Crystal	Symmetry	Method	Result
ScInCdSe3	No. 63	AM05	directional harmonic mean hole mass ⟨1/mh*⟩⁻¹ 0.424 m_0
Cu2GaBS4	I-4	mTASK	directional harmonic mean hole mass ⟨1/mh*⟩⁻¹ 1.125 m_0
TeSeO4	No. 20	AM05	directional harmonic mean hole mass ⟨1/mh*⟩⁻¹ 2.276 m_0
NiZnSn2O6	No. 146	HSE06 hybrid DFT	directional harmonic mean hole mass ⟨1/mh*⟩⁻¹ 2.020 m_0; largest single-site spin moment (m_max) 1.760 Bohr magnetons